a-Si3N4 surface bearing 4.3 NH2 groups and 4.3 NH groups per nm², reaction N-H* + Ti(NMe2)4 → N-Ti(NMe2)3* + HNMe2 (Ti(NMe2)4 = tetrakis(dimethylamido)titanium) at a full inhibitor layer of acetic acid (bound by AcOH + NH2* → C2H3O2* + NH3; 4.3 per nm²), cell footprint 1.16 nm² by ωB97M-V//r2SCAN+rVV10 (remark: not checked against measurements; its edge-sharing tetrahedra may be unusually reactive; one patch of a glass that a learned potential made; the slab has a lower form) → apparent activation energy relative to the separated reactants 0.66 eV, ETS − EIS, with the adsorbed state as initial state (IS) 1.65 eV, ETS(inhibited) − ETS(uninhibited), each at its best site 1.00 eV, final-state energy with products adsorbed, relative to reactants at infinite separation 0.24 eV, reaction energy between isolated reactants and isolated products 0.19 eV
amorphous TiO2 with 4.1 OH per nm², reaction O-[C6H11]* + MoO2Cl2 → O-MoOCl2(O[C6H11])* at a full inhibitor layer of 3-hexyne (bound by hexyne + H* → C6H11*; 2.7 per nm²), less one molecule per cell,, 1.46 nm² cell by rev-vdW-DF2//r2SCAN+rVV10 (remark: not checked against measurements; its electronic state is in doubt; one patch of a glass that a learned potential made) → apparent activation energy relative to the separated reactants 0.86 eV, ETS − EIS, with the adsorbed state as initial state (IS) 1.59 eV